Simulation summary

When v_Te⁰ (next to 6 Sb) in a sheet of GeSb2Te4 (28-atom host supercell, chemical potentials taken from the elemental phases) is calculated with PET-MAD-S 1.6 (machine-learned potential), the ΔEf is 1.57 eV.
We ran r²SCAN on Se_Te⁰ in trigonal ordered CdSe0.5Te0.5 [P3m1] (36-atom host supercell, chemical potentials taken from the elemental phases) (remark: doubtful: it includes the strain energy of another functional's geometry) and found that its ΔEf is -0.33 eV.